Calculated properties

Formula & Case & Theory & Remark & Stable defect charge at E$_F$ − E$_V$ = 0, with E$_V$ that of Si [e] & Most stable charge state for a Fermi level at the Si conduction-band edge [e] \\
\hline
interstitial hydrogen near the Si(001)/SiO$_2$ interface (model 2) & interface 1, 1.3 Å deep in Si, 2 bonded Si neighbours when charged +1, 1 when charged -1 & r2SCAN & one site in one model; shallow levels aren't counted & 1 & -1 \\